Computed values

## Ca₂PdO₄ (calcium palladium oxide) (#55)
r²SCAN results
Pd 4d orbital occupancy per atom: 7.9
occupied Pd 4d band center relative to the valence band maximum: -3.63 eV
O 2p orbital occupancy per atom: 5.1
occupied O 2p band center relative to the valence band maximum: -2.47 eV

## Pd₉Bi₂Sb (palladium bismuth antimonide) (#123)
r²SCAN results
Pd 4d orbital occupancy per atom: 9.4
centroid of the occupied Pd 4d PDOS (E_F = 0): -2.98 eV
Bi 6s orbital occupancy per atom: 1.7
centroid of the occupied Bi 6s PDOS (E_F = 0): -11.52 eV
Bi 6p orbital occupancy per atom: 3.0
centroid of the occupied Bi 6p PDOS (E_F = 0): -4.65 eV

## CoPdRh₂O₆ (cobalt palladium rhodium oxide) (#65)
r2SCAN+U results
Co 3d orbital occupancy per atom: 7.2
centroid of the occupied Co 3d PDOS (E_F = 0): -3.53 eV
Pd 4d orbital occupancy per atom: 8.3
centroid of the occupied Pd 4d PDOS (E_F = 0): -2.88 eV
Rh 4d orbital occupancy per atom: 7.0
centroid of the occupied Rh 4d PDOS (E_F = 0): -2.97 eV

## Y₇RuS₅ (yttrium ruthenium sulfide) (#36)
r²SCAN results
Y 4d orbital occupancy per atom: 2.1
Ru 4d orbital occupancy per atom: 7.5
centroid of the occupied Ru 4d PDOS (E_F = 0): -1.77 eV
S 3p orbital occupancy per atom: 4.6
centroid of the occupied S 3p PDOS (E_F = 0): -5.32 eV

## La₄In₅Ge₂ (lanthanum indium germanide) (#10)
r²SCAN results
In 5p orbital occupancy per atom: 2.0
centroid of the occupied In 5p PDOS (E_F = 0): -2.00 eV
Ge 4s orbital occupancy per atom: 1.3
centroid of the occupied Ge 4s PDOS (E_F = 0): -8.61 eV
Ge 4p orbital occupancy per atom: 2.8
centroid of the occupied Ge 4p PDOS (E_F = 0): -2.64 eV

## ordered Hf₀.₃Zr₀.₇ (#71)
r²SCAN results
Hf 5d orbital occupancy per atom: 3.0
centroid of the occupied Hf 5d PDOS (E_F = 0): -1.45 eV
Zr 4d orbital occupancy per atom: 3.1
centroid of the occupied Zr 4d PDOS (E_F = 0): -1.45 eV

## hafnium nitride (HfN) (#194)
r²SCAN results
Hf 5d orbital occupancy per atom: 2.4
centroid of the occupied Hf 5d PDOS (E_F = 0): -4.26 eV
N 2p orbital occupancy per atom: 4.1
centroid of the occupied N 2p PDOS (E_F = 0): -5.29 eV

## Mn₂ZnIn intermetallic (#123)
r²SCAN results
Mn 3d orbital occupancy per atom: 5.6
centroid of the occupied Mn 3d PDOS (E_F = 0): -3.17 eV
Zn 3d orbital occupancy per atom: 10
centroid of the occupied Zn 3d PDOS (E_F = 0): -7.64 eV
In 5s orbital occupancy per atom: 1.4
centroid of the occupied In 5s PDOS (E_F = 0): -6.42 eV

## ordered Hf₀.₅Zr₀.₅Ga (#38)
r²SCAN results
Hf 5d orbital occupancy per atom: 3.0
centroid of the occupied Hf 5d PDOS (E_F = 0): -1.73 eV
Zr 4d orbital occupancy per atom: 3.0
centroid of the occupied Zr 4d PDOS (E_F = 0): -1.64 eV
Ga 4s orbital occupancy per atom: 1.0
centroid of the occupied Ga 4s PDOS (E_F = 0): -6.76 eV

## La₃Ru₃Zn₈ intermetallic (#71)
r²SCAN results
La 5d orbital occupancy per atom: 2.6
centroid of the occupied La 5d PDOS (E_F = 0): -2.28 eV
La 4f orbital occupancy per atom: 0.2
centroid of the occupied La 4f PDOS (E_F = 0): -1.42 eV
Ru 4d orbital occupancy per atom: 7.7
centroid of the occupied Ru 4d PDOS (E_F = 0): -1.73 eV

## KSrAsCl₆ (#149)
r2SCAN+rVV10 results
K 3p orbital occupancy per atom: 6.0
occupied K 3p band center relative to the valence band maximum: -11.76 eV
As 4s orbital occupancy per atom: 2.0
occupied As 4s band center relative to the valence band maximum: -8.86 eV
As 4p orbital occupancy per atom: 2.2
Cl 3p orbital occupancy per atom: 5.6

## CrAu₈In₂ intermetallic (#71)
r²SCAN results
In 5p orbital occupancy per atom: 2.4
centroid of the occupied In 5p PDOS (E_F = 0): -4.09 eV

## Y₂AuGa₈ intermetallic (#123)
r²SCAN results
Y 4d orbital occupancy per atom: 2.4
centroid of the occupied Y 4d PDOS (E_F = 0): -2.97 eV
Au 5d orbital occupancy per atom: 9.4
centroid of the occupied Au 5d PDOS (E_F = 0): -6.33 eV
Ga 4s orbital occupancy per atom: 1.1
centroid of the occupied Ga 4s PDOS (E_F = 0): -6.35 eV

## Ti₄Co₅Ga intermetallic (#123)
r²SCAN results
Ti 3d orbital occupancy per atom: 2.9
centroid of the occupied Ti 3d PDOS (E_F = 0): -2.41 eV
Co 3d orbital occupancy per atom: 7.8
centroid of the occupied Co 3d PDOS (E_F = 0): -2.48 eV
Ga 4s orbital occupancy per atom: 1.2
centroid of the occupied Ga 4s PDOS (E_F = 0): -7.40 eV

## Sr₄ZrTi₃O₁₂ (strontium zirconium titanium oxide) (#123)
r²SCAN results
Zr 4d orbital occupancy per atom: 1.8
occupied Zr 4d band center relative to the valence band maximum: -3.33 eV
Ti 3d orbital occupancy per atom: 2.0
occupied Ti 3d band center relative to the valence band maximum: -3.27 eV
O 2p orbital occupancy per atom: 5.1
occupied O 2p band center relative to the valence band maximum: -2.18 eV

## K₅CoO₂S (#123)
r2SCAN+rVV10 results
S 3p orbital occupancy per atom: 5.4
occupied S 3p band center relative to the valence band maximum: -2.29 eV

## Ni₃CuGa₂ intermetallic (#123)
r²SCAN results
Ga 4p orbital occupancy per atom: 2.5
centroid of the occupied Ga 4p PDOS (E_F = 0): -4.70 eV

## YMgCo₄ intermetallic (#216)
r²SCAN results
Y 4d orbital occupancy per atom: 2.7
centroid of the occupied Y 4d PDOS (E_F = 0): -2.59 eV
Co 3d orbital occupancy per atom: 7.8
centroid of the occupied Co 3d PDOS (E_F = 0): -2.56 eV

## BaLaPt₂Zn₂ intermetallic (#164)
r²SCAN results
Ba 5p orbital occupancy per atom: 6.0
centroid of the occupied Ba 5p PDOS (E_F = 0): -13.89 eV
La 5d orbital occupancy per atom: 2.4
centroid of the occupied La 5d PDOS (E_F = 0): -2.87 eV
La 4f orbital occupancy per atom: 0.2
centroid of the occupied La 4f PDOS (E_F = 0): -2.25 eV

## BaMgAu₂Ga intermetallic (#119)
r²SCAN results
Ga 4p orbital occupancy per atom: 2.8
centroid of the occupied Ga 4p PDOS (E_F = 0): -2.86 eV

## C13H14O6 (P-1)
r2SCAN+rVV10 results
C 2p orbital occupancy per atom: 2.7
occupied C 2p band center relative to the valence band maximum: -4.46 eV
H 1s orbital occupancy per atom: 0.7
occupied H 1s band center relative to the valence band maximum: -4.74 eV
O 2p orbital occupancy per atom: 4.5
occupied O 2p band center relative to the valence band maximum: -3.32 eV

## Zr₁₀Ir₃Pt₃ intermetallic (#189)
r²SCAN results
Zr 4d orbital occupancy per atom: 3.0
centroid of the occupied Zr 4d PDOS (E_F = 0): -2.25 eV
Ir 5d orbital occupancy per atom: 7.9
centroid of the occupied Ir 5d PDOS (E_F = 0): -3.17 eV
Pt 5d orbital occupancy per atom: 8.8
centroid of the occupied Pt 5d PDOS (E_F = 0): -4.21 eV

## CoTe2 (P63mc)
r2SCAN+rVV10 results
Co 3d orbital occupancy per atom: 8.0
centroid of the occupied Co 3d PDOS (E_F = 0): -1.59 eV
Te 5s orbital occupancy per atom: 1.9
centroid of the occupied Te 5s PDOS (E_F = 0): -11.43 eV
Te 5p orbital occupancy per atom: 4.2
centroid of the occupied Te 5p PDOS (E_F = 0): -3.22 eV

## Ta2Nb3B6 (Cmmm)
r²SCAN results
Ta 5d orbital occupancy per atom: 3.9
centroid of the occupied Ta 5d PDOS (E_F = 0): -3.49 eV
Nb 4d orbital occupancy per atom: 4.1
centroid of the occupied Nb 4d PDOS (E_F = 0): -3.72 eV
B 2p orbital occupancy per atom: 2.5
centroid of the occupied B 2p PDOS (E_F = 0): -5.15 eV

## Pd₁₄CuAs (palladium copper arsenide) (#38)
r²SCAN results
Pd 4d orbital occupancy per atom: 9.3
centroid of the occupied Pd 4d PDOS (E_F = 0): -2.53 eV
Cu 3d orbital occupancy per atom: 9.8
centroid of the occupied Cu 3d PDOS (E_F = 0): -2.06 eV
As 4s orbital occupancy per atom: 1.6
centroid of the occupied As 4s PDOS (E_F = 0): -11.81 eV

## Hg₃SnO₂F₆ (#164)
r2SCAN+rVV10 results
O 2p orbital occupancy per atom: 5.1
occupied O 2p band center relative to the valence band maximum: -2.39 eV
F 2p orbital occupancy per atom: 5.7
occupied F 2p band center relative to the valence band maximum: -2.96 eV

## Sc₇Co₂S₂ (scandium cobalt sulfide) (#44)
r²SCAN results
Sc 3d orbital occupancy per atom: 1.9
centroid of the occupied Sc 3d PDOS (E_F = 0): -1.64 eV
Co 3d orbital occupancy per atom: 8.0
centroid of the occupied Co 3d PDOS (E_F = 0): -1.67 eV
S 3p orbital occupancy per atom: 4.8
centroid of the occupied S 3p PDOS (E_F = 0): -5.09 eV

## SrCa(CO₃)₂ (#15)
r²SCAN results
C 2p orbital occupancy per atom: 1.4
occupied C 2p band center relative to the valence band maximum: -6.07 eV
O 2p orbital occupancy per atom: 4.9
occupied O 2p band center relative to the valence band maximum: -3.20 eV

## La₂Si₃ (lanthanum silicide) (#63)
r²SCAN results
La 5d orbital occupancy per atom: 2.3
centroid of the occupied La 5d PDOS (E_F = 0): -2.20 eV
La 4f orbital occupancy per atom: 0.2
centroid of the occupied La 4f PDOS (E_F = 0): -1.54 eV
Si 3p orbital occupancy per atom: 2.8
centroid of the occupied Si 3p PDOS (E_F = 0): -3.53 eV

## Cu3(TeO3)2Br2 (C2/m)
r2SCAN+U+rVV10 results
Br 4p orbital occupancy per atom: 5.6
occupied Br 4p band center relative to the valence band maximum: -1.39 eV
O 2p orbital occupancy per atom: 5.1
occupied O 2p band center relative to the valence band maximum: -3.15 eV

## CsSrCo₂Br₈ (cesium strontium cobalt bromide) (#2)
r2SCAN+U+rVV10 results
Cs 5p orbital occupancy per atom: 6.0
occupied Cs 5p band center relative to the valence band maximum: -6.75 eV
Co 3d orbital occupancy per atom: 7.2
occupied Co 3d band center relative to the valence band maximum: -3.27 eV
Br 4p orbital occupancy per atom: 5.6
occupied Br 4p band center relative to the valence band maximum: -1.49 eV

## LaErS₃ (lanthanum erbium sulfide) (#11)
r²SCAN results
La 5d orbital occupancy per atom: 1.7
La 4f orbital occupancy per atom: 0.2
occupied La 4f band center relative to the valence band maximum: -1.72 eV
Er 5d orbital occupancy per atom: 1.8
S 3p orbital occupancy per atom: 4.7
occupied S 3p band center relative to the valence band maximum: -2.16 eV